DFT results

r²SCAN gives the (201) surface of monoclinic Ba8CuIn2 intermetallic (C2/m, #12) (Ba termination above Ba and Ba) a work function of 2.18 eV.
r²SCAN predicts that the (001) surface of monoclinic BaPt2Sn2 intermetallic (P21/m, #11) (Ba termination above Sn) has a work function of 1.79 eV.
r²SCAN predicts that the (110) surface of cubic scandium iridium germanide Sc4Ir7Ge6 (Im-3m, #229) (2 Ir termination above 2 Ge) has a work function of 4.94 eV.
r²SCAN predicts that the (111) surface of cubic ZrNi4In intermetallic (F-43m, #216) (3 Ni termination above Zr) has a work function of 4.82 eV.
r²SCAN predicts that the (101) surface of Ho2CoIn8 (P4/mmm) (ending in In over Ho) has a work function of 3.70 eV.
r²SCAN gives the (10-10) surface of hexagonal neodymium gold antimonide NdAuSb (P63/mmc, #194) (AuSb termination above 2 Nd) a work function of 4.58 eV.
r²SCAN gives the (101) surface of SmRh2B2C (I4/mmm) (ending in Rh over B) a work function of 4.62 eV.
r²SCAN predicts that the (100) surface of Ba2SrB18 (P4/mmm) (ending in Ba2Sr over 3 B) has a work function of 2.35 eV.
r²SCAN predicts that the (0001) surface of trigonal CoNiAsO6 (P-31c, #163) (Ni termination above 3 O) has a work function of 4.94 eV.
r²SCAN predicts that the (110) surface of beta-NbH (NbH2 termination above Nb) has a work function of 3.78 eV.
r²SCAN gives the (0001) surface of ZrMn6GaSn5 (P-6m2) (ending in 2 Sn over Sn) a work function of 4.55 eV.
r²SCAN predicts that the (102) surface of tetragonal ordered LaIn0.5Ga0.5 (P4/mmm, #123) (La2InGa termination above La2InGa) has a work function of 3.13 eV.